DFT results

Sr2PtIn6 [P-3m1]; GGA-PBEsol; formation energy: -0.4 eV/atom
Ge3Se5O [P1]; GGA-PBEsol; formation energy: -0.4 eV/atom
In2GaTeSe2 [P3m1]; PBEsol+D3 (remark: doubtful: it includes the strain energy of another functional's geometry); formation energy: -0.4 eV/atom
HfZr6Ti5Fe2Se4 [Cm]; HSE (remark: doubtful: it includes the strain energy of another functional's geometry); formation energy: -0.5 eV/atom
MgZnSiO4 [Cm]; LAK (remark: doubtful: it includes the strain energy of another functional's geometry); formation energy: -2.5 eV/atom
Mg3PdAl3Sn2 [P-62m]; r²SCAN; formation energy: -0.3 eV/atom
Ga2AlAs3 [F222]; GGA-PBEsol; formation energy: -0.1 eV/atom
Co4Ni3 [Immm]; PET-OMat-S (machine-learned potential); formation energy: 0.0 eV/atom
Sr2LaFe3O9 [P-3m1]; GGA-PBEsol; formation energy: -2.3 eV/atom
Mg2Hg2SeTe3 [Pm]; PET-MAD-S 1.6 (machine-learned potential); formation energy: -0.7 eV/atom
MgHgZn2Te4 [I-42m]; HSE; formation energy: -0.6 eV/atom
Y3Al2N5 [Immm]; SevenNet-0 (machine-learned potential); formation energy: -1.3 eV/atom
high tridymite (silica); DFT-LDA (remark: doubtful: it includes the strain energy of another functional's geometry); formation energy: -3.1 eV/atom [observed: SiO2 (cristobalite): formation enthalpy -909.5 kJ/mol, or -3.142 eV/atom (298 K)]
CoCuAl2 [Cmme]; HSE; formation energy: -0.3 eV/atom
LaCdInGaAl4 [P4mm]; WC (remark: doubtful: it includes the strain energy of another functional's geometry); formation energy: -0.2 eV/atom
Ti4Cu2AlPt3 [Amm2]; GGA-PBEsol; formation energy: -0.6 eV/atom